Calculations on the etch step (*O)3Si(CH3) + H2O(g) → (*O)3Si(OH) + CH4(g) (H2O replacing CH3) on α-cristobalite SiO2(101) with 4.9 single silanols per nm² (1.63 nm² cell) with r2SCAN+rVV10 yield a slab valence band maximum (VBM) including surface states, relative to vacuum, before reaction of -7.98 eV, a LUMO level of the slab before the etch step (E_vac = 0) of -1.35 eV and a change in outward dipole moment per cell from the initial surface to the transition state of 0.01 e Å.